Simulation summary

compound  symmetry  method  result
monoclinic Sc2Al3Ge2  C2/m, no. 12  MACE-MPA-0 (machine-learned potential)  min. optical phonon freq. at Γ (imag. as negative) 103.8 cm⁻¹
rhombohedral FrKCl2  R-3m, no. 166  GGA-PBEsol  min. optical phonon freq. at Γ (imag. as negative) 60.82 cm⁻¹; relative permittivity εr (electronic contribution, averaged over directions) 2.554; mean long-wavelength refractive index 1.598; Δn (ne − no) 0.006
rhombohedral Cd3Zn2SSe4  R3m, no. 160  Stillinger-Weber (force field)  min. optical phonon freq. at Γ (imag. as negative) 42.00 cm⁻¹
tetragonal NaBeP  P4/nmm, no. 129  PBEsol+D3(BJ)  min. optical phonon freq. at Γ (imag. as negative) 161.6 cm⁻¹